DFT results

| compound | case | method | remark | shortest bond length Pd-Pd [Å] | longest bond length Pd-Pd [Å] | bond length Pd-Al (to the adsorbate) [Å] |
|---|---|---|---|---|---|---|
| clean Pd(111) surface | surface Pd atom (bonded to 9 Pd, and to Al of the adsorbate; level with the adsorbate-free surface's top heavy atom; one of 3 alike) beside reacted AlEt3 (split into C2H5Al (on Pd) and 2 × C2H5 (on Pd)), coverage 0.95 per nm² | r2SCAN+rVV10 | other products may be lower | 2.72 | 2.84 | 2.40 |